Computed values

Q: What does DFT (r2SCAN) give for Ir4Pt (Immm)?
A: The interband ε_2 at 3 eV is 17 and the interband ε_2 at 5 eV is 5.7.

Task: estimate the DFT (r2SCAN) result for Ta2Nb2C3 (C2/m, no. 12).
Answer: interband ε_2 at 0.5 eV 28, interband ε_2 at 0.75 eV 31, interband ε_2 at 1 eV 32, interband ε_2 at 1.25 eV 31, interband ε_2 at 1.5 eV 25 and interband ε_2 at 2 eV 21